First-principles data

Task: estimate the DFT (r2SCAN) result for TaTi2Co6 [C222].
Answer: DOS near E_F (about ±0.2 eV) 1.015 states/eV per atom, near-E_F spin polarization -41.09 % and largest on-site spin moment 1.286 μ_B

Q: What does DFT (PBE) give for EuSnN2 [P3m1] (-0.8% biaxial strain in the (0001) plane) (remark: doubtful: the average over energy may be far from the value at the Fermi level itself, and can even change the other way)?
A: The DOS near E_F (about ±0.2 eV) is 1.062 states/eV per atom.

Task: estimate the PBE+U result for Na3Fe3TeO8 [C2/m].
Answer: E_f -1.76 eV atom⁻¹

Task: estimate the PET-OMat-S (machine-learned potential) result for the niobium nickel gallium silicide Nb8Ni2GaSi [P422].
Answer: E_f -0.27 eV atom⁻¹

Q: What does DFT (PBE) give for CdGeCO [R3m] (lattice fixed to that of SnGeCO)?
A: The DOS near E_F (about ±0.2 eV) is 0.516 states/eV per atom and the Fermi-surface average of v_F is 3.074 10⁵ m/s.

Q: What does rSCAN give for the lutetium yttrium indium oxide LuYIn2O6 [P3m1] (P = 9 GPa)?
A: The average electron effective mass is 0.33 m0.

Task: estimate the GFN1-xTB (tight binding) result for SiSn [Pmma] (-0.8% equibiaxial strain in (001)).
Answer: elastic strain energy 0.955 meV atom⁻¹ and average in-plane normal stress (+ tensile, − compressive) -0.695 GPa

Task: estimate the SCAN result for the aluminum gallium selenide AlGaSe3 [R32] (remark: doubtful: it includes the strain energy of another functional's geometry).
Answer: E_f -0.66 eV atom⁻¹